Simulation summary

Task: estimate the r2SCAN result for sudburyite (palladium antimonide).
Answer: ρ_calc 9.19 g/cm³, energy relative to the most stable decomposition products -33 meV/atom, cohesive energy per atom 3.75 eV per atom and DOS at EF 0.41 per eV per atom
Experiment gives PdSb (P63/mmc) a density of 9.41 g/cm³ (sudburyite, X-ray density).

Task: estimate the r2SCAN result for LaOsIrSi2 (P4/nmm).
Answer: volume per atom 17.8 Å³ per atom

Task: estimate the r2SCAN result for GdNiC2 (Amm2).
Answer: B0 162 GPa

Task: estimate the r2SCAN+U result for monoclinic Na3Fe3TiO8 (sodium iron titanium oxide) (P2/m).
Answer: enthalpy of formation -2.09 eV per atom

Task: estimate the r2SCAN result for orthorhombic CoAlCrS4 (cobalt aluminum chromium sulfide) (Imma).
Answer: net spin moment 0.00 μB/atom

Q: What does r2SCAN, fully quasi-harmonic give for tetragonal intermetallic VRuRhZn (P4/nmm)?
A: The orientationally averaged coefficient of linear thermal expansion αL at 300 K from fully quasiharmonic r²SCAN calculations is 8.3 ×10⁻⁶ K⁻¹.

Q: What does a fit to the RPA's screening (on r2SCAN's bands) give for cubic Ba2LuNbO6 (barium lutetium niobium oxide) (Fm-3m)?
A: The screening wavenumber is 1.43 Å⁻¹.

Task: estimate the r2SCAN result for tetragonal BaSrCr2O4 (barium strontium chromium oxide) (P4/mmm).
Answer: volume per atom 14.5 Å³ per atom

Task: estimate the r2SCAN result for hexagonal intermetallic NdMn6GaSn5 (P-6m2).
Answer: volume per atom 19.4 Å³ per atom

Q: What does r2SCAN give for rhombohedral sodium manganese trichloride (NaMnCl3) (R-3)?
A: The largest atomic magnetic moment is 4.45 μ_B, the Js is 0.00 T and the energy advantage of parallel spin alignment over the best alternative arrangement is -1 meV per magnetic atom.

Q: What does HSE06 give for CsB2AsO6 (Ima2)?
A: The theoretical electronic band gap is 3.79 eV.

Task: estimate the r2SCAN+rVV10 result for tetragonal RbTlTe2 (rubidium thallium telluride) (I-4).
Answer: volume per atom 36.1 Å³ per atom